DFT results

r²SCAN shifted to the HSE06 gap + SOC run on Cs3(B12H12)At (space group R-3m, #166) finished: RI (long-wavelength limit) = 1.79, ε∞ = 3.20, index of refraction at 589 nm = 1.83, Δn (long-wavelength limit) = 0.008, optical anisotropy Δn (589 nm) = 0.010, Abbe number Vd = 32
r²SCAN shifted to the HSE06 gap run on K4CuZn3F12 (space group Im-3m, #229) finished: RI (long-wavelength limit) = 1.46, ε∞ = 2.14, index of refraction at 589 nm = 1.47, Abbe number Vd = 82, lowest photon energy with direct absorption coefficient α_dir ≥ 1 μm⁻¹ = 4.18 eV, calculated offset of the absorption onset above the band gap = 0.09 eV
r²SCAN+U shifted to the HSE06 gap run on Fe3O2F4 (space group C2/m) finished: RI (long-wavelength limit) = 1.97, ε∞ = 3.88, index of refraction at 589 nm = 2.00, Δn (long-wavelength limit) = 0.389, optical anisotropy Δn (589 nm) = 0.363, lowest photon energy with direct absorption coefficient α_dir ≥ 1 μm⁻¹ = 1.39 eV
r²SCAN+rVV10 shifted to the HSE06 gap run on KAuS2 (space group P4/mbm, #127) finished: RI (long-wavelength limit) = 2.54, ε∞ = 6.47, index of refraction at 589 nm = 2.87, Δn (long-wavelength limit) = 0.660, optical anisotropy Δn (589 nm) = 0.924, lowest photon energy with direct absorption coefficient α_dir ≥ 1 μm⁻¹ = 2.59 eV
r²SCAN shifted to the HSE06 gap run on Mg2OS (space group Pmmn, #59) finished: RI (long-wavelength limit) = 2.04, ε∞ = 4.17, index of refraction at 589 nm = 2.09, Δn (long-wavelength limit) = 0.046, optical anisotropy Δn (589 nm) = 0.052, Abbe number Vd = 29
r²SCAN+U shifted to the HSE06 gap run on CaVO2 (space group R-3m, #166) finished: RI (long-wavelength limit) = 2.13, ε∞ = 4.52, index of refraction at 589 nm = 2.21, Δn (long-wavelength limit) = 0.083, optical anisotropy Δn (589 nm) = 0.104, Abbe number Vd = 18
r²SCAN+rVV10 shifted to the HSE06 gap run on C17H26N2O9 (space group P1, #1) finished: RI (long-wavelength limit) = 1.58, ε∞ = 2.50, index of refraction at 589 nm = 1.59, Δn (long-wavelength limit) = 0.065, optical anisotropy Δn (589 nm) = 0.070, Abbe number Vd = 62
r²SCAN+rVV10 shifted to the HSE06 gap run on Cs2NbBr5Cl (space group I4mm, #107) finished: RI (long-wavelength limit) = 1.93, ε∞ = 3.73, index of refraction at 589 nm = 2.01, Δn (long-wavelength limit) = 0.034, optical anisotropy Δn (589 nm) = 0.043, lowest photon energy with direct absorption coefficient α_dir ≥ 1 μm⁻¹ = 1.75 eV
r²SCAN+rVV10 shifted to the HSE06 gap run on C12H12BBrCdN8 (space group P4/n, #85) finished: RI (long-wavelength limit) = 1.75, ε∞ = 3.07, index of refraction at 589 nm = 1.78, Δn (long-wavelength limit) = 0.047, optical anisotropy Δn (589 nm) = 0.051, Abbe number Vd = 34
r²SCAN+rVV10 shifted to the HSE06 gap run on KNaCuBr4 (space group P-1) finished: RI (long-wavelength limit) = 2.05, ε∞ = 4.21, index of refraction at 589 nm = 2.27, Δn (long-wavelength limit) = 0.576, optical anisotropy Δn (589 nm) = 1.223, lowest photon energy with direct absorption coefficient α_dir ≥ 1 μm⁻¹ = 1.86 eV
r²SCAN+rVV10 shifted to the HSE06 gap run on C14H14CdCl2N2O (space group P-1) finished: RI (long-wavelength limit) = 1.87, ε∞ = 3.51, index of refraction at 589 nm = 2.02, Δn (long-wavelength limit) = 0.563, optical anisotropy Δn (589 nm) = 0.850, lowest photon energy with direct absorption coefficient α_dir ≥ 1 μm⁻¹ = 2.82 eV
r²SCAN shifted to the HSE06 gap run on Nd(OH)3 (space group P63/m) finished: RI (long-wavelength limit) = 1.74, ε∞ = 3.03, index of refraction at 589 nm = 1.76, Δn (long-wavelength limit) = 0.022, optical anisotropy Δn (589 nm) = 0.026, Abbe number Vd = 56